Computed values

DFT (LDA) gives TlAgSe [P4/nmm, tetragonal] (remark: without LO-TO splitting) a highest Γ-point phonon frequency of 149 cm⁻¹.